Calculated properties

Q: What does DFT (PBEsol) give for Au2GaSb (R-3m)?
A: The E_form is -0.08 eV/atom.

Q: What does PET-MAD-S 1.6 (machine-learned potential) give for Mg2CuSn (P4/mmm)?
A: The E_form is -0.07 eV/atom.

Task: estimate the HSE06 hybrid DFT result for TiPtNiZn (I-4m2).
Answer: E_form -0.72 eV/atom

Q: What does DFT (PBEsol) give for Ca2GeTe2F2 (P-4m2)?
A: The E_form is -2.07 eV/atom.

Q: What does PET-OMAD-S (machine-learned potential) give for InGa3P3As (Cm)?
A: The E_form is -0.32 eV/atom.

Q: What does MS1 give for Pt2AuIn (P4/mmm)?
A: The E_form is -0.33 eV/atom.

Task: estimate the r²SCAN-L result for Ti3Cu (Fm-3m) (remark: doubtful: the cells may be in different spin or electronic states, so their differences needn't come from the stated change).
Answer: E_form 0.04 eV/atom

Q: What does HSE06 hybrid DFT give for Pb3MgSnS5 (R3m)?
A: The E_form is -0.69 eV/atom.

Task: estimate the DFT (PBEsol) result for LiPd2Ni9 (P-3m1).
Answer: E_form 0.03 eV/atom

Task: estimate the DFT (PBEsol) result for Zn2Sn2PAs3 (C2).
Answer: E_form -0.16 eV/atom

Task: estimate the RPA@PBEsol result for Co2LiSn (Fm-3m) (remark: doubtful: it includes the strain energy of another functional's geometry).
Answer: E_form -0.03 eV/atom

Task: estimate the BLYP result for Au2NiSn (P4/mmm).
Answer: E_form 0.20 eV/atom

Q: What does TM give for VWP2 (Imm2)?
A: The E_form is -0.70 eV/atom.

Q: What does DFT (PBEsol) give for Y3In2Ag (P-3m1)?
A: The E_form is -0.48 eV/atom.

Q: What does DFT (PBEsol) give for FePt4Ni4 (I4/mmm)?
A: The E_form is -0.13 eV/atom.

Q: What does DFT-LDA give for RhPtIrAl3 (P4mm)?
A: The E_form is -1.02 eV/atom.

Q: What does DFT (PBEsol) give for NaAgGa2O4 (R-3m) (1/1 superlattice)?
A: The E_form is -1.47 eV/atom.

Q: What does PET-OMat-S (machine-learned potential) give for GaAlN2 (P3m1)?
A: The E_form is -0.98 eV/atom.

Task: estimate the r2SCAN meta-GGA result for Ti6Nb3NiPd2 (Cmmm).
Answer: E_form -0.27 eV/atom

Task: estimate the PET-OMat-S (machine-learned potential) result for HfFe5 (F-43m).
Answer: E_form -0.13 eV/atom

Task: estimate the optB88-vdW result for BaGeP2 (I-42d) (remark: doubtful: it includes the strain energy of another functional's geometry).
Answer: E_form -0.64 eV/atom

Q: What does DFT (PBEsol) give for AlBP2 (P3m1)?
A: The E_form is -0.22 eV/atom.

Task: estimate the DFT-LDA result for YHfN (P-6m2).
Answer: E_form -1.33 eV/atom

Q: What does DFT (PBEsol) give for CdSn3S4 (P4/mmm)?
A: The E_form is -0.47 eV/atom.

Q: What does MACE-MPA-0+D3(BJ) (machine-learned potential) give for CaBiBO4 (C2/m)?
A: The E_form is -2.42 eV/atom.

Q: What does DFT-LDA give for barium orthothiosilicate (Ba2SiS4) (Ama2) (remark: doubtful: it includes the strain energy of another functional's geometry)?
A: The E_form is -1.69 eV/atom.

Task: estimate the DFT (PBEsol) result for WVC2 (P31m).
Answer: E_form 0.04 eV/atom

Q: What does HSE06 hybrid DFT give for Ba2PbF6 (Immm)?
A: The E_form is -3.49 eV/atom.

Task: estimate the r2SCAN meta-GGA result for Co4Pt5 (I4/mmm).
Answer: E_form -0.12 eV/atom

Task: estimate the DFT (PBEsol) result for Rb3SeO4F (P-43m).
Answer: E_form -1.73 eV/atom

Task: estimate the mBEEF result for MnVCo6Ga4 (C2/m) (remark: doubtful: it includes the strain energy of another functional's geometry).
Answer: E_form -0.35 eV/atom

Task: estimate the r2SCAN meta-GGA result for MgZn3Se2Te2 (P3m1).
Answer: E_form -0.77 eV/atom